Computed values

Be12Ta intermetallic (space group C2/m), neutral beryllium vacancy (V(Be)) (12-fold site), 26-atom cell
functional: PBEsol
mean outward shift of the defect site's first shell of neighbours: 0.007 Å
largest shift of a host atom: 0.082 Å

GaBNSb (space group R3m), neutral Sb vacancy, 28-atom cell
functional: rev-vdW-DF2
mean outward shift of the defect site's first shell of neighbours: 0.141 Å
largest shift of a host atom: 0.599 Å

tantalum tungsten telluride TaWTe4 (space group P-6m2), neutral tellurium vacancy (V(Te)) (next to 3 W), 24-atom cell
functional: rev-vdW-DF2
mean outward shift of the defect site's first shell of neighbours: -0.196 Å
largest shift of a host atom: 0.252 Å

OsFeNi6 intermetallic (space group C2/m), neutral nickel vacancy (V(Ni)) (next to 2 Fe, 8 Ni and 2 Os), 32-atom cell
functional: PBE
mean outward shift of the defect site's first shell of neighbours: -0.037 Å
largest shift of a host atom: 0.065 Å

calcium manganese telluride CaMn2Te3 (space group P-3m1), neutral tellurium vacancy (V(Te)) (next to 3 Ca and 3 Mn), 24-atom cell
functional: PBEsol
remark: not the ground state
mean outward shift of the defect site's first shell of neighbours: 0.083 Å
largest shift of a host atom: 0.147 Å

RhCu5Al6 intermetallic (space group Pmmm), neutral rhodium on the copper site (Rh(Cu)) (next to 8 Al and 6 Cu), 24-atom cell
functional: PBEsol
mean outward shift of the defect site's first shell of neighbours: 0.003 Å
largest shift of a host atom: 0.035 Å

Hf3CN2 (space group I4/mmm), neutral N-on-C antisite, 30-atom cell
functional: r²SCAN
mean outward shift of the defect site's first shell of neighbours: 0.016 Å
largest shift of a host atom: 0.022 Å

GeBiSb3Te7 (space group P3m1), neutral Te vacancy (site 1 of 7), 36-atom cell
functional: rev-vdW-DF2
mean outward shift of the defect site's first shell of neighbours: -0.154 Å
largest shift of a host atom: 0.159 Å

SnGeO4 (space group Cmmm), neutral O vacancy (next to 1 Ge and 2 Sn), 24-atom cell
functional: PBEsol
mean outward shift of the defect site's first shell of neighbours: -0.099 Å
largest shift of a host atom: 0.198 Å

gallium aluminum arsenide Ga2AlAs3 (space group P3m1), neutral arsenic vacancy (V(As)) (next to 1 Al and 3 Ga), 24-atom cell
functional: PBE
mean outward shift of the defect site's first shell of neighbours: -0.172 Å
largest shift of a host atom: 0.425 Å

ordered In0.8Al0.2As (space group Cm), neutral indium vacancy (V(In)) (site 2 of 4), 30-atom cell
functional: r²SCAN
mean outward shift of the defect site's first shell of neighbours: -0.290 Å
largest shift of a host atom: 0.331 Å

calcium beryllium germanide CaBe2Ge2 (space group P4/nmm), neutral calcium on the germanium site (Ca(Ge)) (5-fold site), 30-atom cell
functional: PBE
mean outward shift of the defect site's first shell of neighbours: 0.495 Å
largest shift of a host atom: 0.638 Å

ordered TiSi0.75Ge0.25 (space group P2/m), neutral germanium on the silicon site (Ge(Si)) (site 3 of 3), 32-atom cell
functional: PBEsol
mean outward shift of the defect site's first shell of neighbours: 0.033 Å
largest shift of a host atom: 0.087 Å

indium gallium aluminum arsenide InGaAlAs3 (space group P1), neutral indium on the gallium site (In(Ga)) (site 2 of 2), 24-atom cell
functional: PBE
mean outward shift of the defect site's first shell of neighbours: 0.109 Å
largest shift of a host atom: 0.127 Å

eulytite (bismuth orthosilicate), neutral silicon on the bismuth site (Si(Bi)), 38-atom cell
functional: PBEsol
mean outward shift of the defect site's first shell of neighbours: -0.136 Å
largest shift of a host atom: 0.208 Å

rhenium molybdenum oxide Re2MoO9 (space group Cmmm), neutral rhenium vacancy (V(Re)), 24-atom cell
functional: PBEsol
mean outward shift of the defect site's first shell of neighbours: -0.143 Å
largest shift of a host atom: 0.686 Å

ordered GaSe0.875S0.125 (space group P3m1), neutral selenium vacancy (V(Se)) (site 7 of 7), 48-atom cell
functional: PBE+D3(BJ)
mean outward shift of the defect site's first shell of neighbours: -0.363 Å
largest shift of a host atom: 0.365 Å

Mo2Ta2CN3 (space group P3m1), neutral tantalum vacancy (V(Ta)) (next to 6 N), 32-atom cell
functional: PBE
mean outward shift of the defect site's first shell of neighbours: 0.083 Å
largest shift of a host atom: 0.182 Å

iron cobalt boride Fe3CoB2 (space group Fmm2), neutral boron vacancy (V(B)), under +1.6% of biaxial strain in the (010) plane ({110} on the underlying tetragonal axes), 24-atom cell
functional: LDA
mean outward shift of the defect site's first shell of neighbours: -0.013 Å
largest shift of a host atom: 0.051 Å

ordered TiTa0.5Nb0.5Al6 (space group Pmmm), neutral tantalum on the titanium site (Ta(Ti)), 32-atom cell
functional: r²SCAN
mean outward shift of the defect site's first shell of neighbours: 0.008 Å
largest shift of a host atom: 0.018 Å

ordered W0.5Mo0.5Se1.5Te0.5 (space group P3m1), neutral tungsten on the tellurium site (W(Te)) (next to 3 Mo), 36-atom cell
functional: rev-vdW-DF2
mean outward shift of the defect site's first shell of neighbours: -0.141 Å
largest shift of a host atom: 0.142 Å

CuGaGe2O6 (space group R3), neutral oxygen vacancy (V(O)) (4-fold site), 40-atom cell
functional: LDA
mean outward shift of the defect site's first shell of neighbours: -0.204 Å
largest shift of a host atom: 0.757 Å

LiPtAl2 (space group Fm-3m), neutral Al-on-Pt antisite, 32-atom cell
functional: r²SCAN
mean outward shift of the defect site's first shell of neighbours: 0.096 Å
largest shift of a host atom: 0.096 Å

zirconium molybdenum carbide Zr3MoC4 (space group R-3m), neutral carbon vacancy (V(C)) (next to 6 Zr), 32-atom cell
functional: r²SCAN
mean outward shift of the defect site's first shell of neighbours: 0.077 Å
largest shift of a host atom: 0.184 Å